Simulation summary

## a-GaZnO (Ga:Zn = 2:1), O atom (neighbours Ga at 1.96 Å (which has 4 O), Ga at 2.00 Å (3 O), Ga at 2.11 Å (4 O), Ga at 2.14 Å (5 O); 3.16 Å from the defect) at an O vacancy holding one H (charge 0; as H on metal; the missing O was bonded to 2 Ga and 2 Zn; nearest metals Zn at 1.7 Å, Ga at 2.1 Å, Zn at 2.4 Å, Ga at 2.5 Å and Ga at 3.5 Å)
HSE06 on r2SCAN geometries results
remark: a learned potential made the glass; this form is never the stable one in HSE06
N_s↑ − N_s↓ in the atom's PAW sphere: 0.017 electrons
p-electron spin moment of the atom within its PAW sphere: 0.082 electrons

## amorphous In-Ga oxide (In:Ga = 1:5), Ga atom (neighbours O at 1.83, 1.83, 1.85 and 1.97 Å; nearest metal Ga at 3.04 Å; 4.5 Å from the defect) at an O vacancy holding two H (charge +1; as H2; the missing O was bonded to 3 Ga; nearest metals Ga at 2.2 Å, Ga at 2.2 Å, Ga at 2.5 Å, In at 3.5 Å and Ga at 3.7 Å)
LAK on r2SCAN geometries results
remark: a learned potential made the glass; it may ionize in a larger cell; this form is never the stable one in HSE06
N_s↑ − N_s↓ in the atom's PAW sphere: 0.002 electrons
p-electron spin moment of the atom within its PAW sphere: 0.002 electrons
d-orbital spin population in the atom's PAW sphere: 0.001 electrons

## low-density non-crystalline InGaZnO₄ (mass density 4.75 g/cm³), Zn atom (neighbours O at 1.86, 1.88 and 1.91 Å; nearest metal Ga at 3.06 Å; 4.64 Å from the defect) at an O vacancy holding two H (charge +1; as H2; the missing O was bonded to 1 Ga and 2 Zn; nearest metals Ga at 1.8 Å, Zn at 2.6 Å, Zn at 2.8 Å, In at 3.1 Å and Ga at 3.7 Å)
HSE06 on r2SCAN geometries results
remark: a learned potential made the glass; the structure isn't a minimum in HSE06; this form is never the stable one in HSE06
N_s↑ − N_s↓ in the atom's PAW sphere: 0.004 electrons
p-electron spin moment of the atom within its PAW sphere: 0.003 electrons
d-orbital spin population in the atom's PAW sphere: 0.001 electrons

## a-InGaO (In:Ga = 2:1), In atom (neighbours O at 2.10, 2.11, 2.11, 2.14 and 2.21 Å; nearest metal Ga at 3.06 Å; 2.36 Å from the defect) at an O vacancy (charge +1; the missing O was bonded to 4 In; nearest metals In at 2.1 Å, In at 2.2 Å, In at 2.4 Å, In at 2.5 Å and Ga at 3.4 Å)
HSE06 on r2SCAN geometries results
remark: a learned potential made the glass; it may ionize in a larger cell; this form is never the stable one in HSE06
N_s↑ − N_s↓ in the atom's PAW sphere: 0.016 electrons
p-electron spin moment of the atom within its PAW sphere: 0.005 electrons
d-orbital spin population in the atom's PAW sphere: 0.004 electrons

## a-GaZnO (Ga:Zn = 1:2), Zn atom (neighbours O at 1.91, 1.98 and 2.11 Å; nearest metal Ga at 3.05 Å; 2.01 Å from the defect) at an O vacancy (charge +1; the missing O was bonded to 1 Ga and 2 Zn; nearest metals Ga at 1.7 Å, Zn at 2.0 Å, Zn at 2.3 Å, Ga at 3.2 Å and Ga at 3.5 Å)
LAK on r2SCAN geometries results
remark: a learned potential made the glass; this form is never the stable one in HSE06
N_s↑ − N_s↓ in the atom's PAW sphere: 0.026 electrons
p-electron spin moment of the atom within its PAW sphere: 0.027 electrons
d-orbital spin population in the atom's PAW sphere: 0.010 electrons

## amorphous Ga2O3, Ga atom (neighbours O at 1.90, 1.92, 1.95 and 2.02 Å; nearest metal Ga at 2.69 Å; 1.82 Å from the defect) with the most spin in its sphere at an O vacancy holding one H (charge 0; as H on metal; the missing O was bonded to 3 Ga; nearest metals Ga at 1.8 Å, Ga at 2.0 Å, Ga at 2.1 Å, Ga at 3.2 Å and Ga at 3.4 Å)
LAK on r2SCAN geometries results
remark: a learned potential made the glass; this form is never the stable one in HSE06
N_s↑ − N_s↓ in the atom's PAW sphere: 0.106 electrons
p-electron spin moment of the atom within its PAW sphere: 0.097 electrons
d-orbital spin population in the atom's PAW sphere: 0.010 electrons

## non-crystalline In–Ga–Zn oxide with [In]:[Ga]:[Zn] = 1:2:1, In atom (neighbours O at 2.10, 2.14, 2.16 and 2.17 Å; nearest metal Ga at 2.98 Å; 1.85 Å from the defect) at an O vacancy (charge +1; the missing O was bonded to 1 In and 2 Ga; nearest metals Ga at 1.7 Å, In at 1.8 Å, Ga at 2.8 Å, Zn at 3.3 Å and Ga at 3.4 Å)
HSE06 on r2SCAN geometries results
remark: a learned potential made the glass; this form is never the stable one in HSE06
N_s↑ − N_s↓ in the atom's PAW sphere: 0.087 electrons
p-electron spin moment of the atom within its PAW sphere: 0.061 electrons
d-orbital spin population in the atom's PAW sphere: 0.009 electrons

## amorphous Ga-Zn oxide (Ga:Zn = 1:1), O atom (neighbours Ga at 1.85 Å (which has 4 O), Zn at 2.02 Å (4 O), Zn at 2.05 Å (4 O), Zn at 2.15 Å (5 O); 2.3 Å from the defect) at interstitial H (charge 0; as H on metal; nearest metals Zn at 1.8 Å, Zn at 1.9 Å, Ga at 2.5 Å, Ga at 3.2 Å and Zn at 3.5 Å)
HSE06 on r2SCAN geometries results
remark: a learned potential made the glass; the structure isn't a minimum in HSE06; this form is never the stable one in HSE06
N_s↑ − N_s↓ in the atom's PAW sphere: 0.007 electrons
p-electron spin moment of the atom within its PAW sphere: 0.167 electrons